Computed values

tetragonal ZrAl3(001) on top of c-BN(100) by r2SCAN+rVV10 with HSE06 band edges (remark: this method failed a lab check: a barrier's change between two metals on one substrate) -> n-SBH 2.07 eV, p-SBH 3.72 eV
V3Rh on CdS(000-1) by r2SCAN with HSE06 band edges (remark: this method failed its lab check) -> n-SBH 0.24 eV, p-SBH 1.92 eV